DFT results

formula & symmetry & case & functional & mean atomic volume [Å^3/atom] \\
\hline
Mg2CdZn2S5 & I-4m2 & - & LDA & 21.3 \\
Mg2ZnSTe2 & Imm2 & - & mBEEF & 28.3 \\
TiNbRu4Rh2Al4 & C2/m & - & r²SCAN+D3(BJ)-ATM & 13.8 \\
NaLi2SeCl & I4mm & - & HSE06 & 23.3 \\
MnIn & P6/mmm & +2% uniaxial strain along [11-20] & HSE12 & 23.5 \\
GeSe2O6 & P2_1/c & - & SevenNet-l3i5 (machine-learned potential) & 14.9 \\
Hg3SeTe2 & I-4m2 & -2.25% uniaxial strain along [100] & BEEF-vdW & 35.9 \\
Ba2GaNbO6 & Fm-3m & +1.5% biaxial strain in the (111) plane & r²SCAN+D3(BJ)-ATM & 13.3 \\